First-principles data

Crystal	Case	Theory	Remark	Result
bare monoclinic HfO2(001)	C atom (bonded to 2 H and 2 C; one of 2 alike) of intact adsorbed Ru(EtCp)2, coverage 0.95 per nm²	HSE06 ΔSCF on r2SCAN+rVV10 geometries	its lab check passed, but had no case like this; the surface is metastable, as it has a lower form; partly dissociated, with a bond stretched by over 18%; a bond of the surface opens	core-level C 1s binding energy (from the vacuum level of the adsorbate-free surface, calibrated to one measured line) 290.41 eV
hydroxylated α-cristobalite SiO$_{2}$(101) (single silanols, 4.9 OH/nm²)	band of the O-H stretch of OH bonded to Si (one mode per cell) at the reacting site after the step O-H* + SiMe3(NMe2) → O-SiMe3* + HNMe2, 1.6 nm² cell	DFT (PBEsol)	the product may have lower forms	mean length of the stretching bonds 0.972 Å